Calculated properties

Q: What does r²SCAN+rVV10 give for a full inhibitor layer of N,N-dimethylaniline (bound by PhNMe2 → C8H10N* + ½ H2) on bare Mo(110) slab (1.54 nm² cell, 2.0 molecules per nm²)?
A: The vacuum level relative to the Fermi level, E_vac − E_F is 2.70 eV.

Q: What does RPBE on rescaled r²SCAN geometries give for a free-standing 1.24 nm thick (111) film of NiSi2 (Fm-3m) (12 atomic layers, both faces Si-terminated and cut 0.78 Å above the next Ni layer, with 8 O atoms/nm² adsorbed in an ordered layer on the top face) (remark: this method missed its lab check on elements' work functions)?
A: The mean work function φ (upper and lower surfaces) is 5.40 eV.

Task: estimate the rev-vdW-DF2 result for an adlayer of Cp on Ni/Si-terminated NiSi(010) (axes b < a < c) (1.73 nm² cell).
Answer: electron work function at a surface coverage of 2.3 nm⁻² 3.63 eV, q_Bader per adsorbate (average, 2.3 nm⁻²) -1.43 e, electron work function at a surface coverage of 2.9 nm⁻² 3.68 eV, q_Bader per adsorbate (average, 2.9 nm⁻²) -1.40 e, electron work function at a surface coverage of 3.5 nm⁻² 3.87 eV and q_Bader per adsorbate (average, 3.5 nm⁻²) -1.60 e

Q: What does r²SCAN+rVV10 give for pseudomorphic W/Zn(0001) (1 monolayer)?
A: The electronic work function (EWF) is 5.69 eV, the shortest bond from the contact layer to a substrate Zn atom is 2.77 Å, the Bader charge per atom in the first layer is 0.00 e, the absolute Hirshfeld spin moment per atom of the top layer is 0.00 Bohr magnetons and the d-band center of the top layer relative to the Fermi level is -0.21 eV.

Q: What does RPBE//r²SCAN+rVV10 give for initially clean Ru(0001) after adsorption of 7.9 F atoms per nm² (0.76 nm² cell) (remark: r2SCAN+rVV10 missed its lab check on level shifts)?
A: The electronic work function is 6.44 eV and the change in work function from the unmodified surface is 1.65 eV.

Q: What does rev-vdW-DF2 give for one aluminum atom on an unsupported, defect-free monolayer of 1H-TaS2 (where it lands, in a periodic sheet of 48 atoms)?
A: The work function on the side with the atom is 5.61 eV.

Task: estimate the r²SCAN+rVV10 result for pseudomorphic Ta/Ru(0001) (2 monolayers).
Answer: electronic work function (EWF) 5.51 eV, shortest bond from the contact layer to a substrate Ru atom 2.79 Å, Bader charge per atom in the first layer 0.35 e, absolute Hirshfeld spin moment per atom of the top layer 0.00 Bohr magnetons and d-band center of the top layer relative to the Fermi level 1.00 eV

Task: estimate the rev-vdW-DF2 result for an adlayer of MoCp on Mo/N-terminated β-Mo2N(001) (1.08 nm² cell) (remark: lies above a mixture of thinner and denser layers in rev-vdW-DF2).
Answer: electron work function at a surface coverage of 1.9 nm⁻² 3.69 eV and q_Bader per adsorbate (average, 1.9 nm⁻²) 0.06 e

Task: estimate the DFT-r2SCAN result for a free-standing 0.75 nm diameter [100] nanowire of TiSi2 (Fddd) (with a the shortest axis and c the longest, 15 atoms per repeat, as Ti5Si10) (remark: this method missed its lab check on elements' work functions; partly reconstructed from the ideal cut).
Answer: workfunction ϕ 4.41 eV

Q: What does r²SCAN+rVV10 give for initially bare TiN(100), after replacing 5.6 N per nm² by 3 F each (0.71 nm² cell) (remark: a rebuilt layer, which a real surface needn't reach)?
A: The electronic work function is 5.75 eV and the change in work function from the unmodified surface is 2.95 eV.

Q: What does DFT-r2SCAN give for a free-standing 0.78 nm thick (111) film of RuAl (Pm-3m) (9 atomic layers, both faces Al-terminated) (remark: this method missed its lab check on elements' work functions)?
A: The workfunction ϕ is 4.56 eV.

Q: What does r²SCAN+rVV10 give for pseudomorphic Zr on Ta(100) (1 monolayer)?
A: The electronic work function (EWF) is 3.77 eV, the shortest bond from the contact layer to a substrate Ta atom is 2.91 Å, the Bader charge per atom in the first layer is 0.50 e, the absolute Hirshfeld spin moment per atom of the top layer is 0.22 Bohr magnetons and the d-band center of the top layer relative to the Fermi level is 1.56 eV.

Q: What does r²SCAN+rVV10 give for pseudomorphic Co on graphene (3 monolayers)?
A: The electronic work function (EWF) is 5.05 eV, the shortest bond from the contact layer to a substrate C atom is 2.16 Å, the Bader charge per atom in the first layer is 0.11 e, the absolute Hirshfeld spin moment per atom of the top layer is 1.79 Bohr magnetons and the d-band center of the top layer relative to the Fermi level is -1.63 eV.

Task: estimate the rev-vdW-DF2 result for CH overlayer on Ir(211) (1.09 nm² cell).
Answer: electron work function at a surface coverage of 12.8 nm⁻² 3.68 eV, q_Bader per adsorbate (average, 12.8 nm⁻²) -0.31 e, electron work function at a surface coverage of 14.6 nm⁻² 3.63 eV, q_Bader per adsorbate (average, 14.6 nm⁻²) -0.31 e, electron work function at a surface coverage of 16.4 nm⁻² 3.18 eV and q_Bader per adsorbate (average, 16.4 nm⁻²) -0.29 e

Q: What does rev-vdW-DF2 give for an adlayer of MoCp on Si-terminated hexagonal MoSi2(10-11) (1.07 nm² cell) (remark: the surface itself rearranges; at best metastable in rev-vdW-DF2)?
A: The electron work function at a surface coverage of 3.7 nm⁻² is 3.74 eV and the q_Bader per adsorbate (average, 3.7 nm⁻²) is 0.10 e.

Q: What does rev-vdW-DF2//r²SCAN+rVV10 give for Pd (110) surface, no adsorbates (0.86 nm² cell) (remark: its electronic state is in doubt; r2SCAN+rVV10's magnetism here may be an artefact)?
A: The electronic work function is 5.04 eV.

Q: What does RPBE on rescaled r²SCAN geometries give for a freestanding 3.03 nm (110) film of cubic Cu (Fm-3m, cubic) (24 atomic layers) (remark: this method missed its lab check on elements' work functions)?
A: The workfunction ϕ is 4.19 eV.

Task: estimate the RPBE on rescaled r²SCAN geometries result for a freestanding 0.92 nm (111) film of tetragonal TiAl (P4/mmm, tetragonal) (indices of the four-atom cell, 4 atomic layers) (remark: this method missed its lab check on elements' work functions).
Answer: workfunction ϕ 4.17 eV

Q: What does PBEsol on rescaled r²SCAN geometries give for a freestanding 2.28 nm (100) film of cubic Rh (Fm-3m, cubic) (12 atomic layers) (remark: this method missed its lab check on elements' work functions)?
A: The workfunction ϕ is 5.21 eV.

Task: estimate the DFT-r2SCAN result for a free-standing 0.8 nm thick (0001) film of MoP (P-6m2) (5 atomic layers, both faces Mo-terminated, with 5.5 N atoms/nm² adsorbed in an ordered layer on the top face) (remark: this method missed its lab check on elements' work functions).
Answer: mean work function φ (upper and lower surfaces) 4.47 eV

Task: estimate the rev-vdW-DF2 result for CH3CH(CH3)O adlayer on Al-terminated Al3Ti(110) (1.4 nm² cell) (remark: the surface itself rearranges; may be far too high, as forms that rebuild the surface were set aside).
Answer: electron work function at a surface coverage of 6.4 nm⁻² 2.82 eV and q_Bader per adsorbate (average, 6.4 nm⁻²) -0.94 e

Task: estimate the r²SCAN+rVV10 result for pseudomorphic Ag/Pt(100) (1 monolayer).
Answer: electronic work function (EWF) 4.47 eV, shortest bond from the contact layer to a substrate Pt atom 2.84 Å, Bader charge per atom in the first layer 0.12 e, absolute Hirshfeld spin moment per atom of the top layer 0.00 Bohr magnetons and d-band center of the top layer relative to the Fermi level -4.02 eV

Task: estimate the DFT-r2SCAN result for a freestanding 0.51 nm (10-10) film of hexagonal WC (P-6m2, hexagonal) (4 atomic layers, unlike faces with the top one C-terminated) (remark: this method missed its lab check on elements' work functions; magnetic here, unlike the bulk, perhaps spuriously).
Answer: mean work function φ (upper and lower surfaces) 5.34 eV

Q: What does r²SCAN+rVV10 give for one V atom on freestanding graphene containing a 55-77 Stone-Wales defect (where it lands, in a periodic sheet of 72 atoms)?
A: The work function on the side with the atom is 3.73 eV.

Task: estimate the DFT-r2SCAN result for a free-standing 1.16 nm diameter [100] nanowire of RhAl (Pm-3m) (24 atoms per repeat, as Al12Rh12) (remark: this method missed its lab check on elements' work functions).
Answer: workfunction ϕ 4.40 eV

Q: What does rev-vdW-DF2 give for single Au atom on freestanding 1H-phase NbS2 monolayer with two S vacancies on opposite faces at nearest sites (where it lands, in a periodic sheet of 46 atoms)?
A: The work function on the side with the atom is 5.95 eV.

Q: What does PBEsol on rescaled r²SCAN geometries give for a freestanding 4.01 nm (111) film of cubic Al3Sc (Pm-3m, cubic) (17 atomic layers) (remark: this method missed its lab check on elements' work functions)?
A: The workfunction ϕ is 4.36 eV.

Q: What does PBEsol on rescaled r²SCAN geometries give for a free-standing 0.75 nm thick (110) film of CoSi2 (Fm-3m) (4 atomic layers) (remark: this method missed its lab check on elements' work functions)?
A: The workfunction ϕ is 5.02 eV.

Q: What does r²SCAN+rVV10 give for single aluminum atom on free-standing graphene with a triple vacancy (where it lands, in a periodic sheet of 69 atoms)?
A: The work function on the side with the atom is 4.41 eV.

Q: What does rev-vdW-DF2//r²SCAN+rVV10 give for initially bare W(110), after adsorbing 3.5 F per nm² (0.85 nm² cell) (remark: r2SCAN+rVV10 missed its lab check on level shifts)?
A: The electronic work function is 5.19 eV and the change in work function from the unmodified surface is 0.19 eV.

Task: estimate the DFT-r2SCAN result for a free-standing 0.47 nm diameter [100] nanowire of RuSi (Pm-3m) (4 atoms per repeat, as Ru2Si2) (remark: this method missed its lab check on elements' work functions).
Answer: workfunction ϕ 3.96 eV

Task: estimate the rev-vdW-DF2 result for an adlayer of Cp on Sc/Si-terminated ScSi(010) (axes c < a < b) (1.6 nm² cell).
Answer: electron work function at a surface coverage of 3.1 nm⁻² 3.88 eV, q_Bader per adsorbate (average, 3.1 nm⁻²) -0.69 e, electron work function at a surface coverage of 3.8 nm⁻² 4.09 eV, q_Bader per adsorbate (average, 3.8 nm⁻²) -0.66 e, electron work function at a surface coverage of 4.4 nm⁻² 4.21 eV and q_Bader per adsorbate (average, 4.4 nm⁻²) -0.66 e